First-principles data

With RPBE//rev-vdW-DF2, we obtain for the elementary step H2O* + Cl* → HCl* + OH* on Ir(111) an E_act vs. separately adsorbed reactants of 1.37 eV.
Calculations on the reaction CH3C(O)CHCHCHCH* + O* → CH3C(O)CHCHCHC* + OH* on Ru(0001) with rev-vdW-DF2 (remark: this method missed its lab check; close to its periodic image, so may depend on the cell's size) yield an E_act vs. separately adsorbed reactants of 1.42 eV.